Calculated properties

DFT-r2SCAN predicts that vacancy-mediated migration of Os in AlRu [Pm3̄m] (on Ru's site, paired with a vacancy of Ru) (remark: not checked against measurements) has an impurity–vacancy binding energy (positive if attractive) of 0.00 eV.
DFT-r2SCAN gives vacancy-mediated migration of Ga in AlOs [Pm3̄m] (on Os's site, paired with a vacancy of Os) (remark: not checked against measurements) an impurity–vacancy binding energy (positive if attractive) of 0.30 eV.
optB86b-vdW on r2SCAN geometries predicts that vacancy-mediated migration of Ga in AlTi₂N [P6₃/mmc] (on Al's site, paired with a vacancy of Al) (remark: not checked against measurements) has an impurity–vacancy binding energy (positive if attractive) of 0.06 eV.
RPBE on r2SCAN geometries predicts that vacancy-mediated migration of Be in TiN [Fm3̄m] (on Ti's site, paired with a vacancy of Ti) (remark: not checked against measurements) has an impurity–vacancy binding energy (positive if attractive) of 0.10 eV.
DFT-r2SCAN gives vacancy-mediated migration of Ti in Al₃Ru₂ [I4/mmm] (on Al's site, paired with a vacancy of Al) (remark: not checked against measurements; a lower, disordered structure isn't counted) an impurity–vacancy binding energy (positive if attractive) of -0.03 eV.
RPBE on r2SCAN geometries gives vacancy-mediated migration of Au in W₂C [P3̄1m] (on W's site, paired with a vacancy of W) (remark: not checked against measurements) an impurity–vacancy binding energy (positive if attractive) of 0.62 eV.
PBEsol on r2SCAN geometries gives vacancy-mediated migration of Ga in Nb₄N₃ [I4/mmm] (on Nb's site, paired with a vacancy of Nb) (remark: not checked against measurements) an impurity–vacancy binding energy (positive if attractive) of 0.41 eV.
optB86b-vdW on r2SCAN geometries gives vacancy-mediated migration of Pt in CoSi₂ [Fm3̄m] (starting from Pt on Si's site and a vacancy of Si, whose lowest pair has Pt moved to Co's site) (remark: not checked against measurements; a structure wasn't relaxed in its final electronic state; the host rearranges differently round the pair and the lone vacancy) an impurity–vacancy binding energy (positive if attractive) of 0.78 eV.
RPBE on r2SCAN geometries gives vacancy-mediated migration of Fe in MoSi₂ [I4/mmm] (on Mo's site, paired with a vacancy of Mo) (remark: not checked against measurements; may not be converged with the cell's size) an impurity–vacancy binding energy (positive if attractive) of 0.10 eV.
DFT-r2SCAN gives Ag migration by the vacancy mechanism in ScAl [Pm-3m] (on Al's site, paired with a vacancy of Al) (remark: not checked against measurements) an impurity–vacancy binding energy (positive if attractive) of -0.02 eV.
optB86b-vdW on r2SCAN geometries predicts that vacancy-mediated migration of Si in Mo₂C [Pbcn] (on Mo's site, paired with a vacancy of Mo, axes a < c < b) (remark: not checked against measurements) has an impurity–vacancy binding energy (positive if attractive) of 0.68 eV.
optB86b-vdW on r2SCAN geometries predicts that vacancy-mediated migration of Mn in NbB₂ [P6/mmm] (on Nb's site, paired with a vacancy of Nb) (remark: not checked against measurements) has an impurity–vacancy binding energy (positive if attractive) of 0.00 eV.
PBEsol on r2SCAN geometries predicts that vacancy-mediated migration of Ga in MoN [Pnma] (on Mo's site, paired with a vacancy of Mo, axes b < c < a) (remark: not checked against measurements; the perfect host can distort, which makes this less sure; a structure wasn't relaxed in its final electronic state) has an impurity–vacancy binding energy (positive if attractive) of 0.60 eV.
DFT-r2SCAN predicts that vacancy-mediated migration of Ru in Al₃Ni₂ [P3̄m1] (on Ni's site, paired with a vacancy of Ni) (remark: not checked against measurements) has an impurity–vacancy binding energy (positive if attractive) of 0.13 eV.
PBEsol on r2SCAN geometries gives Na migration by the vacancy mechanism in Ta2AlC [P63/mmc] (on Al's site, paired with a vacancy of Al) (remark: not checked against measurements) an impurity–vacancy binding energy (positive if attractive) of -0.11 eV.
RPBE on r2SCAN geometries predicts that vacancy-mediated migration of Ti in AlV₂C [P6₃/mmc] (on Al's site, paired with a vacancy of Al) (remark: not checked against measurements) has an impurity–vacancy binding energy (positive if attractive) of -0.02 eV.
DFT-r2SCAN gives vacancy-mediated migration of Bi in TiSi [Pnma] (on Si's site, paired with a vacancy of Si, axes b < c < a) (remark: not checked against measurements) an impurity–vacancy binding energy (positive if attractive) of 1.35 eV.
RPBE on r2SCAN geometries gives Os migration by the vacancy mechanism in Mo3Al [Pm-3n] (on Mo's site, paired with a vacancy of Mo) (remark: not checked against measurements) an impurity–vacancy binding energy (positive if attractive) of 0.33 eV.
optB86b-vdW on r2SCAN geometries gives vacancy-mediated migration of Au in NbC [Fm3̄m] (on Nb's site, paired with a vacancy of Nb) (remark: not checked against measurements; the host rearranges differently round the pair and the lone vacancy) an impurity–vacancy binding energy (positive if attractive) of 1.14 eV.
PBEsol on r2SCAN geometries gives vacancy-mediated migration of Ca in ScAl₃ [Pm3̄m] (on Al's site, paired with a vacancy of Al) (remark: not checked against measurements) an impurity–vacancy binding energy (positive if attractive) of 0.50 eV.
PBEsol on r2SCAN geometries gives vacancy-mediated migration of K in TaN [P6̄m2] (on Ta's site, paired with a vacancy of Ta) (remark: not checked against measurements; a structure wasn't relaxed in its final electronic state) an impurity–vacancy binding energy (positive if attractive) of 1.00 eV.
optB86b-vdW on r2SCAN geometries gives vacancy-mediated migration of K in ZrB₂ [P6/mmm] (on Zr's site, paired with a vacancy of Zr) (remark: not checked against measurements; may not be converged with the cell's size) an impurity–vacancy binding energy (positive if attractive) of -0.33 eV.
optB86b-vdW on r2SCAN geometries gives vacancy-mediated migration of Li in NbSi₂ [P6₂22] (on Si's site, paired with a vacancy of Si) (remark: not checked against measurements) an impurity–vacancy binding energy (positive if attractive) of 0.01 eV.
DFT-r2SCAN gives vacancy-mediated migration of La in NiSi [Pnma] (on Si's site, paired with a vacancy of Si, axes b < a < c) (remark: not checked against measurements; may not be converged with the cell's size; the host rearranges differently round the pair and the lone vacancy) an impurity–vacancy binding energy (positive if attractive) of 2.11 eV.